DFT results

formula; space group; system; functional; electronic DOS in a window of about ±0.4 eV centered on the Fermi energy [states/eV per atom]
NbWMo2S8; Pmm2; +1.5% shear strain between [100] and [001]; DFT-LDA; 0.293
CoNi3Si8; Pm-3m, cubic; +1.6% biaxial strain in the (110) plane, other dimensions held; MS2; 0.168